DFT results

According to MS-PBEl, tetragonal Pd4SiP [No. 141] (remark: doubtful: it includes the strain energy of another functional's geometry) has a ΔEf of -0.52 eV atom⁻¹.

At the r2SCAN+rVV10 level, tetragonal HfRuPdGa [No. 119] shows a ΔEf of -0.71 eV atom⁻¹.

According to rMS-RPBEl, monoclinic BaSrInGaO5 [No. 8] (remark: doubtful: it includes the strain energy of another functional's geometry) has a ΔEf of -2.08 eV atom⁻¹.

According to r2SCAN meta-GGA, Heusler HfNi2Sn has a ΔEf of -0.48 eV atom⁻¹.